DFT results

Calculations on interstitial C at the asymmetric 86° grain boundary (8 -9 1 5)/(4 -3 -1 -15) in hcp Ru (site ranked 35 of 84 from the most stable by a learned potential, 0.97 solute atoms per nm²) with RPBE (remark: not checked against measurements) yield an energy change on moving the solute from its most stable site in bulk Ru to this site (negative if bound) of -0.53 eV.